Computed values

Formula & Symmetry & Case & Method & Result \\
\hline
monoclinic Ge5Si & P21/m, monoclinic & - & HSE & a 6.901 Å; cell length b 3.991 Å; c-axis lattice parameter 9.763 Å; density 4.831 g/cm^3; average nearest-neighbor distance 2.422 Å; β (conventional cell) 90.06 deg \\
tetragonal Cu2NiPt & I4/mmm, tetragonal & Zn-on-Ni substitution (Zn_Ni), substituted fraction x = 1/8 & r²SCAN & a 3.664 Å; c-axis lattice parameter 7.339 Å; avg. dopant–NN distance (12 neighbors) 2.611 Å; change in cell volume per atom 0.664 % \\
rhombohedral Cr4Se8Sr & R-3m, rhombohedral & - & GGA-PBEsol & a 7.053 Å; c-axis lattice parameter 21.92 Å \\
monoclinic Cu2Se3SnTeZn & Cm, monoclinic & In-on-Zn substitution (In_Zn), substituted fraction x = 1/4 & r²SCAN & a 8.286 Å; cell length b 8.298 Å; c-axis lattice parameter 7.148 Å; avg. dopant–NN distance (4 neighbors) 2.675 Å; change in cell volume per atom 2.403 % \\